Computed values

| compound | symmetry | system | method | remark | result |
|---|---|---|---|---|---|
| C4OZr5 | R-3m | - | optB88-vdW | - | electronic DOS in a window of about ±0.2 eV centered on the Fermi energy 0.310 states/eV per atom |
| Nb6Ta | I4/mmm | +0.8% equibiaxial strain in (001) | DFT-PBEsol | - | electronic DOS in a window of about ±0.2 eV centered on the Fermi energy 1.514 states/eV per atom; E_strained − E_unstrained 1.519 meV per atom; mean biaxial stress (tension positive) 1.569 GPa |
| BaLaRu2O6 | P4/mmm | on the lattice of BaLaFe2O6 | MS2 | doubtful: the cells may be in different spin or electronic states, so their differences needn't come from the stated change | electronic DOS in a window of about ±0.2 eV centered on the Fermi energy 0.804 states/eV per atom |
| MgSn | Pm-3m | - | DFT-PBEsol | - | electronic DOS in a window of about ±0.2 eV centered on the Fermi energy 0.480 states/eV per atom |
| Sr2TaO4 | I4/mmm | +3% uniaxial strain along [100], other dimensions held | DFT-PBEsol | - | electronic DOS in a window of about ±0.2 eV centered on the Fermi energy 0.355 states/eV per atom; E_strained − E_unstrained 10.66 meV per atom; uniaxial stress σ (positive in tension) 7.809 GPa |
| Nb3W7 | C2/m | - | TM | - | electronic DOS in a window of about ±0.2 eV centered on the Fermi energy 0.436 states/eV per atom |
| PdCuAsO | P4/nmm | - | vdW-DF3-opt2 | - | electronic DOS in a window of about ±0.2 eV centered on the Fermi energy 0.535 states/eV per atom |
| TiCo4Ni | F-43m | - | revTPSS | doubtful | electronic DOS in a window of about ±0.2 eV centered on the Fermi energy 1.382 states/eV per atom; spin polarization near the Fermi level -74.15 %; maximum site-projected spin moment 1.474 Bohr magnetons |
| NiSb2Se6 | C2/m | - | DFT-r2SCAN | - | electronic DOS in a window of about ±0.2 eV centered on the Fermi energy 0.423 states/eV per atom |
| Sb2O2Se | Immm | at 1.5 GPa | rMS-RPBEl | - | electronic DOS in a window of about ±0.2 eV centered on the Fermi energy 0.080 states/eV per atom |
| BiSc2Te3Y2 | Cmmm | - | DFT-r2SCAN | - | electronic DOS in a window of about ±0.2 eV centered on the Fermi energy 0.599 states/eV per atom |
| SZr2 | P63/mmc | at 10 GPa | WC | - | electronic DOS in a window of about ±0.2 eV centered on the Fermi energy 0.449 states/eV per atom |
| CFe6N2 | P-31m | at 10 GPa | DFT-PBEsol | - | electronic DOS in a window of about ±0.2 eV centered on the Fermi energy 1.050 states/eV per atom; spin polarization near the Fermi level -46.54 %; maximum site-projected spin moment 1.313 Bohr magnetons; magnetocrystalline anisotropy energy (positive for an easy axis) -0.054 meV per atom; magnetocrystalline anisotropy energy density (positive for an easy axis) -0.983 MJ/m³; μ_orb of the most magnetic element 0.014 Bohr magnetons |
| Li6Mg2Sr | Immm | - | HSE03 | - | electronic DOS in a window of about ±0.2 eV centered on the Fermi energy 0.542 states/eV per atom |
| TaRe2S2Se4 | P3m1 | - | rev-vdW-DF2 | - | electronic DOS in a window of about ±0.2 eV centered on the Fermi energy 0.851 states/eV per atom |
| Pd2PtGa2 | C2 | - | DFT (LDA) | - | electronic DOS in a window of about ±0.2 eV centered on the Fermi energy 0.201 states/eV per atom |